{"formula": "V₂Co₃RhGa₂", "sg": "P-4m2, no. 115", "xc": "DFT-PBE", "calculated band gap [eV]": 0.00}